r²SCAN run on Mo (#229), free-standing (100) slab, 0.63 nm thick,, slab of 4 atomic layers, ordered F adlayer (10.1 atoms/nm²) on the top surface (remark: not checked against measurements; for the clean film: magnetic here, unlike the bulk, perhaps spuriously) finished: fluorine adsorption energy ΔE_ads per adatom (referenced to ½ F2, negative if favorable, without zero-point correction) = -4.55 eV
r²SCAN run on Ta substituting for Al at the Σ3 (112)[1-10] symmetric tilt grain boundary in CsCl-type NiAl, most stable site, one solute atom per 0.80 nm² finished: d_min(Ta-Ni) at the Ta solute = 2.47 Å, d_min(Ta-Al) at the Ta solute = 2.87 Å, atomic volume of the Ta solute (Voronoi) = 12.1 Å3
ωB97M-V/SMD//B3LYP-D4 run on aqueous cleavage of the B-N bond of B(NH2)(OH)-NHB(NH2)2 (a cluster model of boron nitride) by HF2⁻, extra explicit waters: 3, etchant: 1 M, mechanism: associative (remark: this method missed its lab check) finished: in vacuo electronic energy contribution to the free energy of activation at 25 °C = 38.5 kJ/mol, solvation part of ΔG_act (continuum model, T = 25 °C) = -63.3 kJ/mol, zero-point component ΔE_ZPE of the Gibbs activation energy at 25 °C = 21.6 kJ/mol, thermal contribution to the activation enthalpy (excluding zero-point energy) at 25 °C = -3.5 kJ/mol, −TΔS‡ at 25 °C = 59.7 kJ/mol
HSE06 (relaxed in HSE06) run on O vacancy filled by one H in amorphous In-Ga-Zn oxide, In:Ga:Zn atomic ratio 1:4:1, Fermi energy set to the CBM, with respect to ½O2 and ½H2 (remark: a learned potential made the glass; not checked against measurements; some of its traps are shallow in r2SCAN, and may ionise in a larger cell) finished: formation energy standard deviation among defect sites, charge -1 = 0.41 eV
PBEsol (partly with r2SCAN force constants) + T-matrix and Boltzmann transport run on zinc-blende GaAs (F-43m), Re on Ga's site, neutral, 1e20 defects/cm³ (remark: the same calculation in r2SCAN missed its lab check; from a small supercell, whose images affect the defect strongly) finished: lattice thermal conductivity at 300 K with defect scattering from the mass difference only = 22.8 W/m-K, lattice thermal conductivity κ_L at 300 K including only the force-constant perturbation of the defect = 29.8 W/m-K
a mean-field microkinetic model on optB88-vdW//rev-vdW-DF2 (worse than guessing on published processes) run on thermal ALD of NiSi on Ni/Si-terminated NiSi(111) from Ni(dmap)2, then SiH2I2, doses: 10 Pa for 2 s then 100 Pa for 10 s, with 5 s purges, dmap: 1-dimethylamino-2-propoxide (remark: this model missed its lab check; the precursor already loosens a ligand as it lands; the model has no sink for the precursor's carbon, so any that stays limits growth; some by-products' volatility is assumed; saturation is unsure, as dense layers rebuild the surface; no growth of NiSi, with solid SiO2 favoured; that may be false, as this functional puts deposition too far uphill; not yet steady) finished: net areal density of Ni atoms added per cycle at 100 °C = 0.018 atoms/nm², net areal density of Si atoms added per cycle at 100 °C = 0.019 atoms/nm², net areal density of Ni atoms added per cycle at 300 °C = 0.015 atoms/nm², net areal density of Si atoms added per cycle at 300 °C = 0.030 atoms/nm²
CCSD(T)//ωB97X-D3(BJ) run on gas-phase dissociative electron attachment e⁻ + SiMeF3 → SiMeF2 + F⁻ (remark: not checked against measurements) finished: thermochemical onset at 0 K = 3.77 eV
r2SCAN on r2SCAN+rVV10 geometries run on Si36N22C28H54 model of a-SiCN:H at 39 at% H, one CH4 molecule, at one supercell's bottleneck, with a closest H–H contact of 1.70 Å and its centre 1.97 Å from the nearest atom of the empty host (remark: not checked against measurements; the glass is a bond-switching model) finished: activation energy for permeation, from the gas phase to the top of the easiest path through the glass = 0.96 eV, E_a for diffusion (highest transition state on the easiest route through the glass vs. the most stable site) = 0.91 eV